Q: What does r2SCAN+rVV10 give for one Xe atom in SiO2 (amorphous, ordinary density, from bond switching) (at one cell's bottleneck, in a ring of 7 Si and 7 O atoms, centred 2.19 Å from the nearest atom of the undisturbed glass, closest contact Xe to O 2.77 Å) (remark: the glass is a bond-switching model)?
A: The length of the activated jump is 5.6 Å, the max. net displacement of a matrix atom in the diffusion jump is 0.3 Å, the single-hop migration barrier from the shallower site (coarser settings) is 2.91 eV and the E_m of that single hop from its lower-energy site (coarser settings) is 3.59 eV.